Formula & Case & Functional & Remark & Result \\
\hline
titanium in place of an ruthenium atom in amorphous Ru$_{70}$Ta$_{30}$ & mean value over the sites sampled & r²SCAN & not checked against measurements; a learned potential made the glass; only 2 sites gave a value; sites were chosen for an easy hop of the host's atom & E$_{bind}$ to an adjacent Ru vacancy (> 0 for attraction) 0.25 eV; migration barrier into a neighboring Ru vacancy 0.26 eV \\
Mg on Ru's site in amorphous Ru37Ta37N26 & mean over sites & PBEsol on r2SCAN geometries & not checked against measurements; a learned potential made the glass; only 1 site gave a value; sites were chosen for an easy hop of the host's atom & E$_{bind}$ to an adjacent Ru vacancy (> 0 for attraction) -0.14 eV \\
aluminum in place of an ruthenium atom in amorphous Ru$_{50}$Ta$_{50}$ & mean value over the sites sampled & RPBE on r2SCAN geometries & not checked against measurements; a learned potential made the glass; only 1 site gave a value; sites were chosen for an easy hop of the host's atom & E$_{bind}$ to an adjacent Ru vacancy (> 0 for attraction) -0.05 eV; migration barrier into a neighboring Ru vacancy 0.82 eV \\
niobium in place of an ruthenium atom in amorphous Ru$_{50}$Ta$_{50}$ & mean value over the sites sampled & r²SCAN & not checked against measurements; a learned potential made the glass; only 2 sites gave a value; sites were chosen for an easy hop of the host's atom & E$_{bind}$ to an adjacent Ru vacancy (> 0 for attraction) 0.09 eV; migration barrier into a neighboring Ru vacancy 0.37 eV \\
silver in place of an ruthenium atom in amorphous Ru$_{70}$Ta$_{30}$ & mean value over the sites sampled & PBEsol on r2SCAN geometries & not checked against measurements; a learned potential made the glass; only 2 sites gave a value; sites were chosen for an easy hop of the host's atom & E$_{bind}$ to an adjacent Ru vacancy (> 0 for attraction) 0.28 eV; migration barrier into a neighboring Ru vacancy 0.11 eV \\
rhodium in place of an ruthenium atom in amorphous Ru$_{72}$B$_{28}$ & mean value over the sites sampled & r²SCAN & not checked against measurements; a learned potential made the glass; sites were chosen for an easy hop of the host's atom & E$_{bind}$ to an adjacent Ru vacancy (> 0 for attraction) 0.11 eV; migration barrier into a neighboring Ru vacancy 0.59 eV \\
tantalum in place of an ruthenium atom in amorphous Ru$_{50}$Ta$_{50}$ & mean value over the sites sampled & r²SCAN & not checked against measurements; a learned potential made the glass; only 2 sites gave a value; sites were chosen for an easy hop of the host's atom & E$_{bind}$ to an adjacent Ru vacancy (> 0 for attraction) -0.04 eV; migration barrier into a neighboring Ru vacancy 0.45 eV \\
rhodium in place of an ruthenium atom in amorphous Ru$_{80}$P$_{20}$ & mean value over the sites sampled & r²SCAN & not checked against measurements; a learned potential made the glass; sites were chosen for an easy hop of the host's atom & E$_{bind}$ to an adjacent Ru vacancy (> 0 for attraction) 0.10 eV; migration barrier into a neighboring Ru vacancy 0.90 eV \\
molybdenum in place of an ruthenium atom in amorphous Ru$_{50}$Ta$_{50}$ & mean value over the sites sampled & PBEsol on r2SCAN geometries & not checked against measurements; a learned potential made the glass; only 2 sites gave a value; sites were chosen for an easy hop of the host's atom & E$_{bind}$ to an adjacent Ru vacancy (> 0 for attraction) -0.06 eV; migration barrier into a neighboring Ru vacancy 0.40 eV \\
molybdenum in place of an ruthenium atom in amorphous Ru$_{46}$W$_{28}$N$_{26}$ & mean value over the sites sampled & r²SCAN & not checked against measurements; a learned potential made the glass; only 1 site gave a value; sites were chosen for an easy hop of the host's atom & E$_{bind}$ to an adjacent Ru vacancy (> 0 for attraction) 0.06 eV; ΔE$_{a}$ vs Ru self-diffusion, vacancy hop (barrier difference − binding) -0.69 eV \\
rhenium in place of an ruthenium atom in amorphous Ru$_{50}$Ta$_{50}$ & mean value over the sites sampled & RPBE on r2SCAN geometries & not checked against measurements; a learned potential made the glass; only 2 sites gave a value; sites were chosen for an easy hop of the host's atom & E$_{bind}$ to an adjacent Ru vacancy (> 0 for attraction) -0.20 eV; migration barrier into a neighboring Ru vacancy 0.62 eV \\
molybdenum in place of an ruthenium atom in amorphous Ru$_{70}$Ta$_{30}$ & mean value over the sites sampled & PBEsol on r2SCAN geometries & not checked against measurements; a learned potential made the glass; some hops differ from the host atom's; sites were chosen for an easy hop of the host's atom & E$_{bind}$ to an adjacent Ru vacancy (> 0 for attraction) 0.15 eV \\
molybdenum in place of an ruthenium atom in amorphous Ru$_{50}$Zr$_{50}$ & mean value over the sites sampled & RPBE on r2SCAN geometries & not checked against measurements; a learned potential made the glass; some hops differ from the host atom's; sites were chosen for an easy hop of the host's atom & E$_{bind}$ to an adjacent Ru vacancy (> 0 for attraction) -0.12 eV \\
Rh on Ru's site in amorphous Ru37Ta37N26 & mean over sites & PBEsol on r2SCAN geometries & not checked against measurements; a learned potential made the glass; only 1 site gave a value; sites were chosen for an easy hop of the host's atom & E$_{bind}$ to an adjacent Ru vacancy (> 0 for attraction) 0.06 eV; ΔE$_{a}$ vs Ru self-diffusion, vacancy hop (barrier difference − binding) -0.37 eV \\
iridium in place of an ruthenium atom in amorphous Ru$_{50}$Ta$_{50}$ & mean value over the sites sampled & r²SCAN & not checked against measurements; a learned potential made the glass; only 2 sites gave a value; sites were chosen for an easy hop of the host's atom & E$_{bind}$ to an adjacent Ru vacancy (> 0 for attraction) 0.05 eV; migration barrier into a neighboring Ru vacancy 0.91 eV \\
rhodium in place of an ruthenium atom in amorphous Ru$_{50}$Ti$_{50}$ & mean value over the sites sampled & PBEsol on r2SCAN geometries & not checked against measurements; a learned potential made the glass; sites were chosen for an easy hop of the host's atom & E$_{bind}$ to an adjacent Ru vacancy (> 0 for attraction) 0.06 eV; migration barrier into a neighboring Ru vacancy 0.52 eV \\
Al on Ru's site in amorphous Ru46W28N26 & mean over sites & RPBE on r2SCAN geometries & not checked against measurements; a learned potential made the glass; only 2 sites gave a value; sites were chosen for an easy hop of the host's atom & E$_{bind}$ to an adjacent Ru vacancy (> 0 for attraction) 0.21 eV \\
Cu on Ru's site in amorphous Ru80P20 & mean over sites & RPBE on r2SCAN geometries & not checked against measurements; a learned potential made the glass; sites were chosen for an easy hop of the host's atom & E$_{bind}$ to an adjacent Ru vacancy (> 0 for attraction) 0.14 eV; migration barrier into a neighboring Ru vacancy 0.50 eV \\
copper in place of an ruthenium atom in amorphous Ru$_{50}$Ti$_{50}$ & mean value over the sites sampled & RPBE on r2SCAN geometries & not checked against measurements; a learned potential made the glass; sites were chosen for an easy hop of the host's atom & E$_{bind}$ to an adjacent Ru vacancy (> 0 for attraction) -0.15 eV; migration barrier into a neighboring Ru vacancy 0.41 eV \\
molybdenum in place of an ruthenium atom in amorphous Ru$_{80}$P$_{20}$ & mean value over the sites sampled & PBEsol on r2SCAN geometries & not checked against measurements; a learned potential made the glass; sites were chosen for an easy hop of the host's atom & E$_{bind}$ to an adjacent Ru vacancy (> 0 for attraction) 0.09 eV; migration barrier into a neighboring Ru vacancy 0.61 eV \\
sodium in place of an ruthenium atom in amorphous Ru$_{37}$Ta$_{37}$N$_{26}$ & mean value over the sites sampled & r²SCAN & not checked against measurements; a learned potential made the glass; some hops differ from the host atom's; only 2 sites gave a value; sites were chosen for an easy hop of the host's atom & E$_{bind}$ to an adjacent Ru vacancy (> 0 for attraction) 0.63 eV \\